DFT results

Compound; Symmetry; Theory; V_RPA [Å3/atom]
Fr₂Ac₃SbPo₄; R3̄m, no. 166; the RPA on the volume (on PBEsol's orbitals); 45.97